DFT results

* tetragonal P42/nmc HfO2 with Ca substituting 6.25% of the cation sites and charge-compensating vacancies on 3.12% of the O sites, no applied stress, one SQS realization with cell contents Hf30Ca2O62: r2SCAN+rVV10 (remark: the tetragonal cell is distorted, and is tetragonal only on average) ⟨Z*⟩ of Ca 2.54 e, ⟨Z*⟩ of Hf 5.18 e, ⟨Z*⟩ of O -2.59 e
* polar orthorhombic (Pca21) Hf0.5Zr0.5O2 with Ca on 3.12% of the cation sites and compensating vacancies on 1.56% of the O sites, (001) layer biaxially strained by +3%, one Zr16Hf15CaO63 quasirandom cell, no configurational averaging: r2SCAN+rVV10 ⟨Z*⟩ of Ca 2.52 e, ⟨Z*⟩ of Hf 5.22 e, ⟨Z*⟩ of Zr 5.29 e, ⟨Z*⟩ of O -2.63 e
* Ca-doped monoclinic HfO2 (P21/c) with Ca on 3.12% of cation sites and charge-compensating vacancies on 1.56% of O sites, in-plane lattice fixed to the polar phase's (001) plane at +1% biaxial strain, most stable orientation of this phase, one Hf31CaO63 special quasirandom structure: r2SCAN+rVV10 ⟨Z*⟩ of Ca 2.54 e, ⟨Z*⟩ of Hf 5.10 e, ⟨Z*⟩ of O -2.55 e
* polar orthorhombic (Pca21) ZrO2 with Ca on 3.12% of the cation sites and compensating vacancies on 1.56% of the O sites, (001) layer biaxially strained by -1%, one Zr31CaO63 quasirandom cell, no configurational averaging: r2SCAN+rVV10 ⟨Z*⟩ of Ca 2.56 e, ⟨Z*⟩ of Zr 5.35 e, ⟨Z*⟩ of O -2.67 e
* tetragonal P42/nmc HfO2 with Ca substituting 6.25% of the cation sites and charge-compensating vacancies on 3.12% of the O sites, in-plane lattice fixed to the polar phase's (111) plane at -2% biaxial strain, most stable orientation of this phase, one Hf30Ca2O62 special quasirandom structure: r2SCAN+rVV10 (remark: the tetragonal cell is distorted, and is tetragonal only on average) ⟨Z*⟩ of Ca 2.54 e, ⟨Z*⟩ of Hf 5.16 e, ⟨Z*⟩ of O -2.58 e
* polar orthorhombic (Pca21) ZrO2 with Ca on 3.12% of the cation sites and compensating vacancies on 1.56% of the O sites, no applied stress, one SQS realization with cell contents Zr31CaO63: r2SCAN+rVV10 ⟨Z*⟩ of Ca 2.55 e, ⟨Z*⟩ of Zr 5.34 e, ⟨Z*⟩ of O -2.67 e
* polar Pca2₁ HfO2 with cation-site fractions of 6.25% Ca and 6.25% Mo, no applied stress, one SQS realization with cell contents Hf28Ca2Mo2O64: r2SCAN+rVV10 ⟨Z*⟩ of Ca 2.57 e, ⟨Z*⟩ of Hf 5.25 e, ⟨Z*⟩ of Mo 6.30 e, ⟨Z*⟩ of O -2.57 e
* monoclinic (P21/c) Hf0.25Zr0.75O2 with Ca on 3.12% of the cation sites and compensating vacancies on 1.56% of the O sites, stress-free, one quasi-random Zr24Hf7CaO63 cell: r2SCAN+rVV10 ⟨Z*⟩ of Ca 2.55 e, ⟨Z*⟩ of Zr 5.24 e, ⟨Z*⟩ of Hf 5.20 e, ⟨Z*⟩ of O -2.62 e
* polar Pca2₁ ZrO2 with cation-site fractions of 6.25% Ca and 6.25% W, no applied stress, one SQS realization with cell contents Zr28Ca2W2O64: r2SCAN+rVV10 ⟨Z*⟩ of Ca 2.58 e, ⟨Z*⟩ of Zr 5.40 e, ⟨Z*⟩ of W 6.73 e, ⟨Z*⟩ of O -2.65 e
* monoclinic (P21/c) HfO2 with Ca on 3.12% of the cation sites and compensating vacancies on 1.56% of the O sites, stress-free, one quasi-random Hf31CaO63 cell: r2SCAN+rVV10 ⟨Z*⟩ of Ca 2.54 e, ⟨Z*⟩ of Hf 5.11 e, ⟨Z*⟩ of O -2.55 e